Simulation summary

We ran r²SCAN on zinc-blende CrN (111) and found that its surface energy is 1.5 J/m².
We ran r2SCAN+U on the (10-11) surface of Pb3Fe4O9 (space group R-3) and found that its surface energy is 0.7 J/m².
We ran r²SCAN on ZnCdGe₂As₄ (121) (space group I4̄) and found that its surface energy is 0.7 J/m².
We ran r²SCAN on the (001) surface of V3Mn6C (space group I4/mmm) and found that its surface energy is 1.9 J/m².
When Ni₄CsAs₇ (101̄1) (space group R3̄) (non-spin-polarized) is calculated with r²SCAN (remark: may be polar), the surface energy is 0.1 J/m².
We ran r²SCAN on Fe₃VScLu (101̄0) (space group P6₃mc) and found that its surface energy is 1.7 J/m².
We ran r²SCAN on Ti₂ZrO₂ (010) (space group Cmmm) and found that its surface energy is 1.7 J/m².
When AlNiCo₃Si₃ (21̄1̄3) (space group R3) (non-spin-polarized) is calculated with r²SCAN, the surface energy is 2.1 J/m².
When the (10-10) surface of Ni12Ga7GeAs4 (space group P-6m2) (no spin) is calculated with r²SCAN, the surface energy is 1.3 J/m².
We ran r²SCAN on Ru₃CrSi₂ (101̄2) (space group P3̄m1) and found that its surface energy is 2.3 J/m².
We ran r²SCAN on MnZnCaN₂ (011̄1) (space group P3m1) (remark: may be polar) and found that its surface energy is 1.1 J/m².
We ran r²SCAN on pyrochlore Ru₂Ca₂O₇ (110) and found that its surface energy is 1.4 J/m².